First-principles data

Crystal	System	Method	Remark	Result
aqueous cleavage of the Si-O bond of SiF3-OAl(OH)3⁻ (a cluster model of a silicate of Al) by water (helped by H3PO4)	associative pathway, 3 additional explicit waters, etchant concentration 1 mol/L	ωB97M-V/C-PCM//B3LYP-D4	this method missed its lab check; includes the metal's uptake of water; the metal may hold too few waters; forms with a further bridge, which can be much lower, were left out	relative free energy ΔG of the adduct INT3 at 25 °C with the separated reactants as reference 1.5 kJ/mol; relative Gibbs energy of intermediate 4 (adduct, 25 °C, separated reactants taken as zero) 10.1 kJ/mol; product-complex free energy at 25 °C, referenced to the free reactants 4.0 kJ/mol
the aqueous cleavage of the Si-N bond of Si(OSiH3)(NH2)2-NHSiH3 (a cluster model of silicon oxynitride) by HF with HCl	3 further explicit waters, etchant at 1 mol/L, its parts already together, associative path	ωB97M-V/SMD//B3LYP-D4	this method missed its lab check	relative free energy ΔG of the adduct INT3 at 25 °C with the separated reactants as reference -134.4 kJ/mol; Gibbs free energy of the fourth transition state (Si-N bond cleavage) relative to the separated reactants at 25 °C -105.3 kJ/mol; product-complex free energy at 25 °C, referenced to the free reactants -126.8 kJ/mol
breaking of the Si–O bond in the SiO2 model compound SiF3-OSiH3 by ethanoic acid under aqueous conditions	associative pathway, 3 additional explicit waters, etchant concentration 1 mol/L	ωB97M-V/C-PCM//B3LYP-D4	this method missed its lab check	relative free energy ΔG of the adduct INT3 at 25 °C with the separated reactants as reference 40.0 kJ/mol; Gibbs free energy of the fourth transition state (Si-O bond cleavage) relative to the separated reactants at 25 °C 57.0 kJ/mol; product-complex free energy at 25 °C, referenced to the free reactants 41.0 kJ/mol
cleavage of the Ti–O bond of Ti(OSiH3)2(OH)–OSiH3, a molecular model of titanium silicate, by H2O2 in aqueous solution with retention of the O–O linkage	3 extra explicit H2O, [etchant] = 1 M, incoming ligand coordinates to the metal first	PBE0-D3(BJ)/SMD//B3LYP-D4	this method missed its lab check; includes the metal's uptake of water; the metal may hold too few waters; forms with a further bridge, which can be much lower, were left out	ΔG(separated reactants → Int3, 25 °C) with the bond unbroken and a new metal-bound group other than H₂O 3.6 kJ/mol; fourth-intermediate Gibbs energy measured from the separated reactants, with the bond whole and a new group other than water on the metal, 25 °C 6.9 kJ/mol; Gibbs energy of the fifth intermediate relative to the separated reactants (with the bond whole and a new group other than water on the metal, 25 °C) 1.6 kJ/mol; free energy of TS5 (Ti-O bond breaking) at 25 °C with respect to the separated reactants 20.8 kJ/mol; product-complex free energy at 25 °C, referenced to the free reactants 16.1 kJ/mol